Simulation summary

Task: estimate the DFT (PBEsol) result for Ir3Te8 (space group R-3).
Answer: stiffness matrix element C33 145.3 GPa, stiffness matrix element C44 68.20 GPa, isotropic Poisson ratio (VRH) 0.213, speed of sound (longitudinal, polycrystalline) 3.912 km s⁻¹, shear sound speed (polycrystalline) 2.361 km s⁻¹ and elastic Debye temperature θ_D 269.5 K

Q: What does DFT (PBEsol) give for tetragonal SrCuAsF (space group P4/nmm)?
A: The stiffness matrix element C33 is 76.42 GPa, the stiffness matrix element C44 is 40.25 GPa, the isotropic Poisson ratio (VRH) is 0.296, the speed of sound (longitudinal, polycrystalline) is 4.358 km s⁻¹, the shear sound speed (polycrystalline) is 2.347 km s⁻¹ and the elastic Debye temperature θ_D is 299.7 K.

Q: What does DFT (PBEsol) give for tetragonal ScTiO (space group P4/nmm)?
A: The stiffness matrix element C33 is 230.7 GPa, the stiffness matrix element C44 is 102.5 GPa, the Drude plasma energy ħω_p averaged over directions is 3.857 eV, the intraband plasma energy for polarisation parallel to the basal plane is 4.096 eV, the Drude plasma energy ħω_p along the c axis is 3.327 eV and the ρ_0λ averaged over transport directions is 12.22 10⁻¹⁶ Ω m².

Q: What does DFT (LDA) give for LiGeP (space group R3m)?
A: The stiffness matrix element C33 is 55.41 GPa, the stiffness matrix element C44 is 17.84 GPa, the isotropic Poisson ratio (VRH) is 0.236, the speed of sound (longitudinal, polycrystalline) is 5.012 km s⁻¹, the shear sound speed (polycrystalline) is 2.945 km s⁻¹ and the elastic Debye temperature θ_D is 369.8 K.

Task: estimate the DFT (PBEsol) result for ZrHfNb2N4 (space group P3m1).
Answer: stiffness matrix element C33 573.2 GPa, stiffness matrix element C44 144.0 GPa, isotropic Poisson ratio (VRH) 0.264, speed of sound (longitudinal, polycrystalline) 7.391 km s⁻¹, shear sound speed (polycrystalline) 4.182 km s⁻¹ and elastic Debye temperature θ_D 622.9 K

Q: What does hybrid DFT (HSE06) give for tetragonal RuRh2Al3 (space group P4/mmm)?
A: The stiffness matrix element C33 is 411.3 GPa, the stiffness matrix element C44 is 119.7 GPa, the isotropic Poisson ratio (VRH) is 0.256, the speed of sound (longitudinal, polycrystalline) is 6.904 km s⁻¹, the shear sound speed (polycrystalline) is 3.956 km s⁻¹ and the elastic Debye temperature θ_D is 555.3 K.

Task: estimate the DFT (PBEsol) result for hexagonal Sc3Au2Sn3 (space group P-62m).
Answer: stiffness matrix element C33 115.1 GPa, stiffness matrix element C44 60.31 GPa, isotropic Poisson ratio (VRH) 0.279, speed of sound (longitudinal, polycrystalline) 4.187 km s⁻¹, shear sound speed (polycrystalline) 2.317 km s⁻¹ and elastic Debye temperature θ_D 279.8 K

Q: What does DFT (PBEsol) give for tetragonal TiRh4Zn2Al (space group P4/mmm)?
A: The stiffness matrix element C33 is 310.0 GPa, the stiffness matrix element C44 is 111.8 GPa, the isotropic Poisson ratio (VRH) is 0.301, the speed of sound (longitudinal, polycrystalline) is 5.976 km s⁻¹, the shear sound speed (polycrystalline) is 3.186 km s⁻¹ and the elastic Debye temperature θ_D is 446.7 K.

Q: What does DFT (PBEsol) give for tetragonal CuCo2Al3 (space group P4/mmm)?
A: The stiffness matrix element C33 is 228.0 GPa, the stiffness matrix element C44 is 134.1 GPa, the isotropic Poisson ratio (VRH) is 0.253, the speed of sound (longitudinal, polycrystalline) is 7.008 km s⁻¹, the shear sound speed (polycrystalline) is 4.032 km s⁻¹ and the elastic Debye temperature θ_D is 586.1 K.

Q: What does DFT (r2SCAN) give for tetragonal LuRu2B2 (space group I4/mmm)?
A: The stiffness matrix element C33 is 191.6 GPa, the stiffness matrix element C44 is 23.95 GPa, the isotropic Poisson ratio (VRH) is 0.291, the speed of sound (longitudinal, polycrystalline) is 4.750 km s⁻¹, the shear sound speed (polycrystalline) is 2.577 km s⁻¹ and the elastic Debye temperature θ_D is 353.1 K.

Task: estimate the DFT (PBEsol) result for Ba2AgCuP2 (space group P-6m2).
Answer: stiffness matrix element C33 86.59 GPa, stiffness matrix element C44 35.64 GPa, isotropic Poisson ratio (VRH) 0.265, speed of sound (longitudinal, polycrystalline) 4.297 km s⁻¹, shear sound speed (polycrystalline) 2.429 km s⁻¹ and elastic Debye temperature θ_D 279.4 K

Q: What does DFT (PBEsol) give for CaNiSi3 (space group I4mm)?
A: The stiffness matrix element C33 is 188.0 GPa, the stiffness matrix element C44 is 70.31 GPa, the Drude plasma energy ħω_p averaged over directions is 4.867 eV, the intraband plasma energy for polarisation parallel to the basal plane is 5.285 eV, the Drude plasma energy ħω_p along the c axis is 3.899 eV and the ρ_0λ averaged over transport directions is 15.20 10⁻¹⁶ Ω m².